1. monoclinic ZrSc5Ru8In2 [No. 10]: r²SCAN Debye temperature (elastic) 381.9 K
2. HfRu2Cu [P4/mmm]: PBEsol Debye temperature (elastic) 369.4 K
3. rhombohedral Al3SbO7 [No. 160], in the unit cell of Al3PO7: r²SCAN Debye temperature (elastic) 519.5 K
4. orthorhombic Ga6AlN3As4 [No. 44]: PET-MAD-S 1.6 (machine-learned potential) Debye temperature (elastic) 414.4 K
5. tetragonal Zr2Sn [No. 139]: PET-MAD-S 1.6 (machine-learned potential) Debye temperature (elastic) 301.2 K
6. hexagonal RbSrSb [No. 194]: PBEsol Debye temperature (elastic) 198.0 K
7. orthorhombic Ga4N3P [No. 38]: PET-OMat-S (machine-learned potential) Debye temperature (elastic) 525.3 K
8. orthorhombic V2Al [No. 69]: PET-OMat-S (machine-learned potential) Debye temperature (elastic) 414.7 K